Calculated properties

1. (101)-oriented alpha-cristobalite SiO2 with 4.9 Q3 Si-OH surface sites per nm², band of the Si-O stretch of OH bonded to Si (mixed with the bend of OH bonded to Si; motion of the slab's own bonds; the lower in wavenumber of 2 such; one mode per cell) at the reacting site before the step O-MoOCl3* + H → O-MoOCl2* + HCl (earlier: MoOCl4 binds at O-H and loses Cl as HCl), A_cell = 1.6 nm²: DFT-PBEsol (remark: not checked against measurements; less sure, as it couples to atoms that were held; rough, from few k-points) IR band intensity per simulation cell (sum over both field directions parallel to the surface) 620 km/mol